DFT results

Calculations on TaSb2 (C2/m) with r2SCAN+rVV10 yield an average DOS within approximately ±0.4 eV of the Fermi level of 0.166 states/eV per atom.
Calculations on CuAu-ordered AlGaN2 (superlattice with 1/1 periodicity) with PBEsol+D3(BJ) yield a direction-averaged hole mass mh (harmonic mean) of 0.521 m0.
Calculations on NiAuMgZn (P4/mmm) (superlattice with 1/1 periodicity) with PBEsol (remark: doubtful: it includes the strain energy of another functional's geometry) yield a ΔHf of -0.27 eV per atom.
Calculations on CsNaTe (P4/nmm) with PBE yield a ΔHf of -1.03 eV per atom.
With PBEsol, we obtain for Li4ZnFeO4 (P-3m1) (2 + 2 superlattice) a crystal density of 4.117 g/cm3, a nearest-neighbor distance averaged over all atoms of 1.951 Å, an a of 3.100 Å, a c-axis length of 20.64 Å, an average nearest-neighbor distance around Fe (CN = 6) of 2.184 Å and an average nearest-neighbor distance around Zn (CN = 6) of 2.172 Å.
Calculations on a freestanding sheet of WS2 (bilayer, 180° twist, S on top of S) with HSE06@PBE yield a calculated energy gap of 2.20 eV.
With PBEsol, we obtain for GeSiO4 (P2_1) an average volume per atom of 14.6 Å³ per atom.
Calculations on C15 HfFe2 with PBE (remark: doubtful) yield an average DOS within approximately ±0.4 eV of the Fermi level of 0.808 states/eV per atom.